First-principles data

Q: What does HSE06@PBE give for CsAuTe (space group Pmma) (-1.2% (001) biaxial strain)?
A: The computed smallest direct gap is 1.704 eV.

Q: What does HSE give for HfZrO4 (space group Cmmm) (+0.5% biaxial strain in the (001) plane)?
A: The computed smallest direct gap is 5.177 eV.